First-principles data

Crystal, Space group, Theory, E_f [eV/atom]
GdAuGe, P63/mmc, PBEsol, -0.9